First-principles data

We ran MACE-MPA-0 (machine-learned potential) on Ir3Al (Pm-3m, no. 221) (remark: without LO-TO splitting) and found that its top optical phonon is 206 cm⁻¹.
When Na2Li2Se3O (P3m1, no. 156) is calculated with HSE06@PBE, the calculated band gap is 1.14 eV.
We ran DFT-r2SCAN on a sheet of WMoS4 (-2% uniaxial strain in its plane, at right angles to a shortest lattice vector) and found that its hole mass (harmonic mean over directions) is 0.473 m_e, its energy relative to the unstrained cell is 5.385 meV/atom and its uniaxial stress, positive in tension is -2.921 N/m.
We ran DFT-PBE on PtAl3 (C2/m, no. 12) and found that its calculated band gap is 0.00 eV.
We ran DFT-r2SCAN on V3W4N7 (P3m1, no. 156) (-1.6% uniaxial strain along [0001]) and found that its calculated band gap is 0.00 eV.
We ran PET-OMat-S (machine-learned potential) on Rb2CdHfS4 (P-6m2, no. 187) and found that its elastic constant C11 is 41.26 GPa, its elastic constant C12 is 42.46 GPa, its elastic constant C13 is 7.68 GPa, its elastic constant C33 is 15.16 GPa and its elastic constant C44 is 4.60 GPa.
We ran PBE+D3 on cristobalite-like BPO4 and found that its calculated band gap is 7.64 eV.
We ran GFN1-xTB (tight binding) on AlB7N8 (Cmm2, no. 35) (-1% uniaxial strain along [100]) and found that its volume is 10.2 Å³ per atom.
When PrCrSe3 (Pnma, no. 62) is calculated with DFT-PBE, the volume is 22.3 Å³ per atom.
We ran DFT-PBE on RbLuSe2 (R-3m) and found that its lowest optical phonon at the zone centre (negative if imaginary) is 63.08 cm⁻¹.
When PdAu3 (I4/mmm, no. 139) is calculated with vdW-DF-cx, the density of states within about 0.2 eV of the Fermi level is 0.330 states/eV per atom and the mean Fermi velocity is 9.058 10⁵ m/s.
When ZrMoCN (P-3m1, no. 164) (-3% biaxial strain in the (0001) plane) is calculated with DFT-PBEsol, the volume is 10.9 Å³ per atom.